1. ordinary Si–O bond near the interface between the SiO2 film and the polar surfaces of GaN, 1.3 Å into the amorphous SiO2 from interface 1, the Ga face, (0001), of GaN against SiO2, total charge 0, reaction: Si-O + NH3 → Si-NH2 + H-O: r2SCAN (remark: one path at one site in one model; not checked against measurements) energy of the initial state with respect to the neutral site plus free NH3 -1.57 eV, relative energy of the transition state (zero: separated neutral site and NH3 gas molecule) 1.79 eV, energy of the reaction-path end point relative to the neutral site and NH3 at infinite separation -1.20 eV
2. ZnEt2 adsorbed on bare GaP(110), coverage 0.80 per nm², intact: rev-vdW-DF2//r2SCAN+rVV10 (remark: the same calculation in r2SCAN+rVV10 missed its lab check; at best metastable, as a reacted form is lower in r2SCAN+rVV10) Ead (negative values indicate attraction to the surface) -0.78 eV